Simulation summary

ZnInGaO4 (R3m), Na on In's site by DD-RSH-CAM → emission width at 300 K (electron capture at charge -1) 0.67 eV
monoclinic HfO₂, interstitial N (Nᵢ), total magnetization (μB): 0 for q = +1, 1 for q = 0, metastable minimum for q = 0 by HSE06 hybrid DFT (remark: depends on the cell's size; from an extrapolated curve; such values missed their lab check) → relaxation energy (charge 0, from the geometry of charge +1) 0.66 eV, Huang Rhys factor (charge 0, from the geometry of charge +1) 16
amorphous oxide with a metal composition of In:Ga:Zn = 1:3:6, O atom (neighbours Ga at 1.86 Å (which has 4 O), Zn at 1.95 Å (4 O), Zn at 2.06 Å (4 O), Zn at 2.25 Å (5 O); 2.39 Å from the defect) at interstitial H (charge 0; as H on metal; nearest metals Zn at 1.8 Å, Ga at 2.8 Å, Zn at 2.9 Å, Zn at 3.0 Å and Zn at 3.2 Å) by LAK on r2SCAN geometries (remark: a learned potential made the glass; the structure isn't a minimum in HSE06; this form is never the stable one in HSE06) → net s spin on the atom (in its PAW sphere) 0.003 electrons, net p spin on the atom (in its PAW sphere) 0.058 electrons
a-SiO₂, one H2O molecule, at the transition state in the bottleneck of one simulation cell, centered 1.96 Å from the nearest atom of the unperturbed glass, shortest contact O···Si 2.01 Å by r2SCAN+rVV10 (remark: a learned potential made the glass; what the saddle joins is unconfirmed; the barrier is only a lower bound for its path) → Bader charge of the molecule 0.03 e, longest bond length in the molecule 0.969 Å, largest displacement of an atom of the glass 0.39 Å, strain energy of the glass 1.21 eV
wurtzite GaN with In on 50% of the cation sites, stress-free, one quasi-random Ga24In24N48 cell, uniform polarization reversal through the layered hexagonal structure by HSE06 on r2SCAN+rVV10 geometries (remark: not checked against measurements) → switching barrier 387.4 meV per formula unit
freestanding (112)-oriented tetragonal Hf₀.₅Zr₀.₅O₂ (P42/nmc) thin film with a thickness of 10 cation layers, clean slab, Hf and Zr on alternating planes, indexed to a 3.6 × 3.6 × 5.2 Å bulk cell by PBEsol on r2SCAN+rVV10 geometries (remark: not checked against measurements) → energy of the crystal that it was cut from relative to the bulk monoclinic (P21/c) phase 106.6 meV per cation
the gas-phase dissociative ionization e⁻ + RuOBr3 → RuOBr2⁺ + Br + 2 e⁻ by PBE0-D3(BJ)//ωB97X-D3(BJ) (remark: not checked against measurements) → thermochemical threshold energy at 0 K 11.36 eV
amorphous Si₃N₄ film surface with NH₂ and NH site densities of 4.3 and 4.3 nm⁻², respectively, reaction N-H* + MoO2Cl2 → N-MoO2Cl* + HCl at a full inhibitor layer of acetic acid (bound by AcOH + NH2* → C2H3O2* + NH3; 4.3 per nm²), less one molecule per cell,, 1.16 nm² supercell, gas pressure 10 Pa by transition-state theory on r2SCAN+rVV10 (remark: not checked against measurements; its edge-sharing tetrahedra may be unusually reactive; one patch of a glass that a learned potential made; the slab has a lower form; with estimated vibrations) → log10 of the rate constant of desorption of the gaseous product in s⁻¹ (400 °C) 12.4, log10 of the reaction probability per collision (400 °C) -3.4
electron-induced loss of a singly charged chlorine cation from gas-phase RhFCl leaving neutral RhF and 2 free electrons by ωB97M-V//ωB97X-D3(BJ) (remark: not checked against measurements) → thermochemical threshold energy at 0 K 16.41 eV
Si2N2O (Cmc21), B on Si's site next to N on O's site, charge +2, atom: B with 3 N at 1.38 to 1.48 Å, part of the defect by PBEsol ΔSCF on r2SCAN geometries (remark: such values missed their lab check, which had only other elements; the ground state's spin is unsure; less sure, as charge may have moved towards the hole) → core-level B 1s binding-energy shift (relative to B on Si's site at charge -1) 1.41 eV
Ru(0001) with 4.0×10¹⁴ Cl/cm² on its terrace, etch step *RuCl3 + *Cl → RuCl4(g) (the Ru is an adatom, and takes Cl from the terrace), surface unit cell of 1.01 nm² by r2SCAN+rVV10 (remark: not checked against measurements; a lower path may exist; a structure isn't fully relaxed; the open-shell product is less sure; the saddle may be that of another motion) → overall barrier (largest rise from any state to a later one, desorption included) 6.40 eV
HfCp(NMe2)3 adsorbed on bare Cu2O(111), non-dissociative adsorption, θ = 0.81 nm⁻² by r2SCAN+rVV10 (remark: partly dissociated, with a bond stretched by over 18%; distant slab atoms move, so it may depend on the cell's size; the surface is metastable, as it has a lower form) → shortest bond from adsorbate Hf to surface O 2.09 Å, shortest bond from adsorbate N to surface Cu 1.94 Å, largest change in Hf-N bond length on adsorption 0.415 Å, largest change in Hf-C bond length on adsorption -0.052 Å, largest change in C-N bond length on adsorption 0.040 Å